Ba3Pd2O4Br2 (space group I4/mmm)
functional: HSE06
theoretical Eg (direct): 1.51 eV
density: 6.19 g/cc

Mn2NbN3 (space group Cc)
functional: r2SCAN
highest magnetic moment on any atom: 3.69 μ_B
magnetization: 0.00 T
FM stabilisation energy against the most favourable competing order: -265 meV per magnetic atom

GdHCl (space group R-3m)
functional: r2SCAN+rVV10
volume: 19.0 Å³ per atom

LiMnNiSi (space group F-43m)
functional: r2SCAN
density: 5.31 g/cc
decomposition energy (negative if stable): 24 meV atom⁻¹
cohesion energy: 3.92 eV per atom
D(EF): 0.16 per eV per atom